Simulation summary

* Br-covered Ru(10-10) (1.1 Br atoms per nm² on the terrace), etch step *Ru + *Br → RuBr(g) (the Ru is an adatom, and takes Br from the terrace), lateral cell area of 0.92 nm²: rev-vdW-DF2//r2SCAN+rVV10 (remark: not checked against measurements; another form of the site takes a further ligand with no barrier; its electronic state is in doubt; r2SCAN+rVV10's magnetism here may be an artefact; the open-shell product is less sure) reaction energy including product desorption 6.71 eV
* the reaction Al(C2H5)2(dmap)* → Al(C2H5)(dmap)* + C2H5* on Al/Cu-terminated η2-CuAl(001) (axes b < c < a), dmap: 1-dimethylamino-2-propoxide: RPBE//rev-vdW-DF2 (remark: this method puts whole depositions too far uphill) reaction energy for separately adsorbed reactants and products -0.53 eV
* reaction of adsorbed N2H4 with adsorbed Cl to give adsorbed NH2NH and adsorbed HCl on Rh(211) pre-covered with 5.6 Cl atoms per nm², simulation cell of 1.07 nm² in the surface plane: r2SCAN+rVV10//rev-vdW-DF2 (remark: not checked against measurements; the slab's lower magnetic state isn't used) reaction energy for separately adsorbed reactants and products 0.80 eV
* α-cristobalite SiO2(101) at a hydroxyl coverage of 4.9 nm⁻² (one OH per silanol Si), reaction Zn-O-H* + TiCl4 → Zn-O-TiCl3* + HCl (next cycle's ligand exchange; following O-H* + ZnMe2 → O-ZnMe* + CH4 and then O-ZnMe* + H2O → O-Zn(OH)* + CH4; the grafted Zn is bonded to one O and one OH of the surface), periodic cell with a 1.63 nm² cross section: HSE06-D3(BJ)//r2SCAN+rVV10 (remark: not checked against measurements; other bonds change too) reaction energy with reactants and products at infinite separation -0.58 eV, ΔE (separated reactants → adsorbed products, before desorption) -0.89 eV, desorption energy of the gaseous byproduct 0.31 eV
* reaction CH3N(CH2)CH3* → CH3N(CH)CH3* + H* on Al-terminated D023-ZrAl3(110): r2SCAN+rVV10//rev-vdW-DF2 (remark: not checked against measurements) reaction energy for separately adsorbed reactants and products 0.88 eV
* CH2OH(ads) → CHOH(ads) + H(ads) on the Ir(100) surface: rev-vdW-DF2 (remark: not checked against measurements) reaction energy for separately adsorbed reactants and products -0.57 eV
* amorphous-phase ZnSnO3, reaction Zn-O + H2 → Zn-H + H-O of one molecule with one Zn-O bond, one bond selected for low product energy, r = 1.88 Å, CN(attacked Zn) = 4 O, CN(leaving O) = 3 Zn, angles to the bond at the leaving atom 97° and 101°: r2SCAN+rVV10 (remark: this method missed its lab check on reaction energies; a learned potential made the glass; other bonds change too; the search is unsure in glasses with a metal; reducing the cations instead may be far more favourable; the molecule falls apart with no barrier) energy change on reaction, starting from the free gas and the gas-free glass (negative when favoured) 0.21 eV
* Si2H6* dissociation to 2 SiH3* on the Si-terminated (112) surface of tetragonal MoSi2 with 19.4 Mo adatoms per nm², simulation cell of 1.24 nm² in the surface plane: r2SCAN+rVV10//rev-vdW-DF2 (remark: not checked against measurements; the surface itself rearranges; the layer rearranges into a lower form than its reference; an adsorbed state may be short-lived; it may split as it lands) reaction energy for separately adsorbed reactants and products -2.57 eV
* otherwise uncovered AlAs(110), reaction SH* → S* + H* (decomposition of an adsorbed fragment; the group's H moves to a surface As atom that is three or more bonds from its site, and its S atom bonds to a surface Al atom that is two bonds from its site) at two bonded surface atoms (Al-SH and As-H), periodic cell with a 1.36 nm² cross section: r2SCAN+rVV10 (remark: not checked against measurements) reaction energy (to the product, at the best site found) 0.56 eV
* Si(110), with one H on each top Si atom, etch step (*Si)(*SiH)SiF2 + F2(g) → (*Si)SiF3 + *SiHF (F2 breaking the Si-Si chain bond; once the site has reacted with 1 HF), 1.25 nm² cell: RPBE//r2SCAN+rVV10 (remark: not checked against measurements; the molecule's second half may instead land elsewhere or escape) E_rxn (product minus isolated reactants) -6.36 eV
* AlH2F(a) → AlHF(a) + H(a) on RuAl(110)-Al/Ru: RPBE//rev-vdW-DF2 (remark: this method puts whole depositions too far uphill) reaction energy for separately adsorbed reactants and products 0.07 eV
* amorphous-phase MgAl2O4, reaction Mg-O + HF → Mg-F + H-O of one molecule with one Mg-O bond, d(Mg–O) = 2.12 Å, bond selected for a low-lying product, attacked Mg 5-fold coordinated by O, leaving O bonded to 1 Al and 3 Mg, angles 83°, 88°, 128° to the bond: rev-vdW-DF2 on r2SCAN+rVV10 geometries (remark: the same calculation in r2SCAN+rVV10 missed its lab check on reaction energies; a learned potential made the glass; other bonds change too; the search is unsure in glasses with a metal; the molecule falls apart with no barrier; the attacked bond doesn't fully break; includes a lasting rearrangement of the glass) energy change on reaction, starting from the free gas and the gas-free glass (negative when favoured) -1.65 eV